[r2SCAN+rVV10] Al at the coincidence interface between Ru(0001) and bilayer graphene, energetically preferred site, 0.82 nm² of interface per solute atom, supercell of 13:16 surface unit cells, rotated 13.9°, graphene strain -1% and -1% (remark: an idealized interface, with no sites tried inside the graphene): shortest Al-Ru distance from the solute = 2.59 Å, shortest Al-C distance from the solute = 3.04 Å, Bader charge of the Al solute = 1.80 e, Voronoi volume of the Al solute = 14.9 Å³